Simulation summary

Rb2Ga2O(BO3)2 [P21/c] / r2SCAN / bulk modulus: 37 GPa
LiSr2Mg2ScN4 [P21/c] / r2SCAN / bulk modulus: 88 GPa